Computed values

compound & case & functional & remark & result \\
\hline
gaseous Cu(NH2) & name: amidocopper & B2GP-PLYP-D3(BJ)//ωB97X-D3(BJ) & not checked against measurements & vertical ionization energy 8.49 eV; adiabatic ionization energy 7.96 eV; vertical electron affinity 0.64 eV; adiabatic electron affinity 0.66 eV; anion vertical detachment energy 0.72 eV \\
gaseous BiH & name: bismuth monohydride & ωB97M-V//ωB97X-D3(BJ) & not checked against measurements & vertical ionization energy 8.01 eV; vertical electron affinity 1.26 eV; adiabatic electron affinity 1.27 eV; anion vertical detachment energy 1.27 eV \\
gaseous GaCl2(NH3) & name: amminedichlorogallium & PBE0-D3(BJ)//ωB97X-D3(BJ) & not checked against measurements & vertical ionization energy 7.99 eV; adiabatic ionization energy 6.67 eV; vertical electron affinity 1.34 eV; adiabatic electron affinity (the anion is in loosely held pieces) 2.32 eV; anion vertical detachment energy (the anion is in loosely held pieces) 3.81 eV \\
gaseous IrO2Br2 & name: dibromodioxoiridium & PBE0-D3(BJ)//ωB97X-D3(BJ) & not checked against measurements; the double hybrid and the other functionals disagree & vertical ionization energy 9.66 eV \\
gaseous Ge(OEt)4 & name: tetraethoxygermane & PBE0-D3(BJ)//ωB97X-D3(BJ) & not checked against measurements & vertical ionization energy 9.42 eV; adiabatic ionization energy 8.93 eV \\
gaseous Zr(OiPr)3 & name: triisopropoxozirconium & r2SCAN-D4//ωB97X-D3(BJ) & not checked against measurements & vertical ionization energy 5.87 eV; adiabatic ionization energy 5.59 eV; vertical electron affinity 0.11 eV; adiabatic electron affinity 0.19 eV; anion vertical detachment energy 0.20 eV \\
gaseous c-C4H8 & name: cyclobutane & CCSD(T)//ωB97X-D3(BJ) & - & vertical ionization energy 11.07 eV; adiabatic ionization energy 9.78 eV \\
gaseous SbH2(OiPr) & name: dihydrido(isopropoxo)antimony & B2GP-PLYP-D3(BJ)//ωB97X-D3(BJ) & not checked against measurements & vertical ionization energy 9.82 eV; adiabatic electron affinity 0.05 eV; anion vertical detachment energy 1.48 eV \\
gaseous MoO2Cl2(OH2) & name: aquadichlorodioxomolybdenum & r2SCAN-D4//ωB97X-D3(BJ) & not checked against measurements & vertical ionization energy 10.93 eV; adiabatic ionization energy 10.29 eV; vertical electron affinity 1.02 eV; adiabatic electron affinity (the anion is in loosely held pieces) 2.50 eV; anion vertical detachment energy (the anion is in loosely held pieces) 3.17 eV \\
gaseous Hf(NH2)4 & name: tetraamidohafnium & CCSD(T)//ωB97X-D3(BJ) & not checked against measurements & vertical ionization energy 9.06 eV; adiabatic ionization energy 8.33 eV \\
gaseous AlH(PH3) & name: hydrido(phosphine)aluminium & CCSD(T)//ωB97X-D3(BJ) & not checked against measurements & vertical ionization energy 7.43 eV; adiabatic ionization energy 6.98 eV; vertical electron affinity 0.19 eV; adiabatic electron affinity 0.29 eV; anion vertical detachment energy 0.42 eV \\
gaseous AlF3(py) & name: trifluoro(pyridine)aluminium & B2GP-PLYP-D3(BJ)//ωB97X-D3(BJ) & not checked against measurements & vertical ionization energy 11.09 eV; adiabatic ionization energy 10.68 eV; vertical electron affinity 0.55 eV; adiabatic electron affinity 1.02 eV; anion vertical detachment energy 1.33 eV \\